Computed values

Q: What does DFT-r2SCAN give for ZrTiCl4F2 (space group I4/mmm, No. 139)?
A: The net magnetization is 0.25 μB/atom.

Q: What does DFT-HSE06 give for CdIrF6 (cadmium iridium fluoride) (space group R-3, No. 148)?
A: The net magnetization is 0.12 μB/atom.